Formula & Space group & Functional & Remark & Enthalpy of mixing ΔH$_{mix}$ from the I4/mmm end members SrAl$_4$ and SrGa$_4$ [meV/atom] \\
\hline
SrAl$_2$Ga$_2$ & #139 & PBEsol+D3(BJ) & doubtful: it includes the strain energy of another functional's geometry & -67.98 \\